Computed values

Li<sub>3</sub>Sb (lithium antimonide) in P6<sub>3</sub>/mmc, (11-20)-oriented surface, 9.1 Å slab by DFT-PBE (remark: doubtful: it includes the strain energy of another functional's geometry) => E<sub>surf</sub> 0.62 J/m2
GaAlPSb in P3m1 by PET-OMat-S (machine-learned potential) => min. optical phonon freq. at Γ (imag. as negative) 53.35 cm⁻¹